DFT results

Calculations on gaseous AsMe2(OSiMe3) (name: dimethyl(trimethylsiloxy)arsine) with ωB97X-D3(BJ) yield a Hirshfeld charge on the As atom of 0.28 e, a Hirshfeld charge on each methyl ligand of -0.04 e and a Hirshfeld charge on the trimethylsiloxo ligand of -0.21 e.
With ωB97X-D3(BJ), we obtain for gaseous AsMe2(NHtBu) (name: (tert-butylamino)dimethylarsine) a Hirshfeld charge on the As atom of 0.22 e, a least positive Hirshfeld charge on one methyl ligand of -0.07 e, a most positive Hirshfeld charge on one methyl ligand of -0.05 e and a Hirshfeld charge on the tert-butylamido ligand of -0.11 e.
Calculations on gaseous AsCl2(NiPr2) (name: dichloro(diisopropylamino)arsine) with ωB97X-D3(BJ) yield a Hirshfeld charge on the As atom of 0.35 e, a Hirshfeld charge on each Cl atom of -0.17 e and a Hirshfeld charge on the diisopropylamido ligand of -0.01 e.
Calculations on gaseous As(SMe)3⁺ (doublet, cation of: tris(methanethiolato)arsine) with ωB97X-D3(BJ) yield a Hirshfeld charge on the As atom of 0.33 e, a Hirshfeld charge on each methanethiolato ligand of 0.22 e, a Hirshfeld spin population on the As atom of 0.37 and a Hirshfeld spin population on each methanethiolato ligand of 0.21.